First-principles data

afwillite (Ca$_3$Si$_2$O$_6$(OH)$_2$·2H$_2$O) | hybrid DFT (HSE06) | computed band gap: 6.63 eV
ScWN$_3$ (R3c) | DFT (r2SCAN) | computed band gap: 1.81 eV
CdZn$_2$S$_3$ (Cc), start: r²SCAN | GW (G0W0 from r2SCAN) | computed band gap: 3.10 eV
CsLuCdTe$_3$ (Cmcm) | DD-r2SCANH with spin-orbit coupling | computed band gap: 2.39 eV
BiInS$_2$ (R$\bar{3}$m) | HSE06 with spin-orbit coupling | computed band gap: 0.07 eV
SrZrO3 (Pnma) | QSGW | computed band gap: 7.16 eV
Ba$_2$Ag$_2$Te$_3$ (C2/m) | G0W0 with spin-orbit coupling | computed band gap: 2.06 eV
double perovskite Ba$_2$LuNbO$_6$ | DFT (r2SCAN) | computed band gap: 3.47 eV
Tl$_3$V$_5$O$_{14}$ (P31m) | hybrid DFT (HSE06) | computed band gap: 2.92 eV
dirubidium pentafluoroaluminate (Rb$_2$AlF$_5$) (Pnma) | hybrid DFT (HSE06) | computed band gap: 9.06 eV
ReGe$_{53}$ (F$\bar{4}$3m) | hybrid DFT (HSE06) | computed band gap: 0.00 eV
BaGeSi (P2$_1$3) | hybrid DFT (HSE06) | computed band gap: 0.43 eV